First-principles data

antiperovskite Ti3InC [Pm-3m] was studied in r2SCAN meta-GGA, where its 300 K resistivity of 8-nm-wide square nanowires calculated with the r²SCAN functional equals 65.4 micro-ohm cm.

Within r2SCAN meta-GGA, SnSc2Sb [Cmcm] is found to have a 300 K resistivity of 8-nm-wide square nanowires calculated with the r²SCAN functional of 44.9 micro-ohm cm.